Computed values

| Compound | Space group | System | Functional | Calculated band gap [eV] |
|---|---|---|---|---|
| Al2MnMo3C2 | P3m1 | - | HSE06 | 0.00 |
| ZnAu2Ni(110) surface | P4mm | d_slab = 4.0 Å | HSE06 | 0.00 |